First-principles data

Within DFT-r2SCAN, B1 rubidium fluoride(001) (film 11.5 angstroms in thickness) is found to have a theoretical VBM–CBM gap of 5.68 eV. As measured, bulk RbF (NaCl structure, Fm-3m) has a band gap of 10.3 eV. Within DFT-r2SCAN, a thin (100)-oriented layer of Ba2SnPbO6 (about 9 Å thick, with selenium in place of the outermost oxygen) is found to have an electron affinity χ of 6.29 eV. Within DFT-r2SCAN, PtGa4(110) (space group Ccce, no. 68) (film 7.6 angstroms in thickness) (remark: doubtful: it includes the strain energy of another functional's geometry) is found to have a surface energy γ of 0.77 J/m². Al-site Ga in In2AlSb3 (space group P3m1, no. 156) (1 out of 4) was studied in DFT-PBE, where its length of lattice vector a equals 4.598 Å, its lattice parameter c equals 11.26 Å, its average bond length at the dopant site (4 nearest neighbors) equals 2.757 Å and its relative change in volume per atom equals 0.015 %. calcium magnesium silicide (space group Pnma, no. 62) was studied in DFT-PBE (remark: doubtful: it includes the strain energy of another functional's geometry), where its ΔHf equals -0.47 eV/atom. O-site N (site 6 of 6) in MgSnGeO5 (space group Amm2, no. 38) (1 out of 30) was studied in DFT-PBEsol, where its cell spin magnetic moment equals 1 Bohr magnetons and its maximum local spin moment equals 0.786 Bohr magnetons. Within DFT-PBE, a neutral S vacancy in galena (lead sulphide) (space group Fm-3m, no. 225) (32-atom supercell, Pb-rich conditions) is found to have an energy of formation of 0.95 eV. Within DFT-PBE, rock-salt titanium(III) nitride(110) (space group Fm-3m, no. 225) (film 8.9 angstroms in thickness) is found to have a WF of 3.03 eV. Experimentally, TiN (Fm-3m) has a work function of 3.74 eV. Within DFT-PBE, a neutral N vacancy (next to 1 Ga and 3 In) in InGaAlN3 (space group P3m1, no. 156) (cell size N_atoms = 36) is found to have a theoretical largest energy gap near the Fermi level of 0.990 eV and a theoretical highest occupied to lowest unoccupied eigenvalue gap of 0.000 eV. Within SCAN, B2PN (space group P-4m2, no. 115) is found to have a mean atomic volume of 8.7 Å^3/atom. A neutral W vacancy in WSe2 (space group P63/mmc) (under -3% of biaxial strain in the (0001) plane, 24-atom cell, Se-rich) was studied in DFT-PBE (remark: doubtful: it includes the strain energy of another functional's geometry), where its energy of formation equals 2.88 eV. Mn2GaSi (space group Pmn2_1, no. 31) was studied in DFT-PBE, where its ΔHf equals -0.05 eV/atom.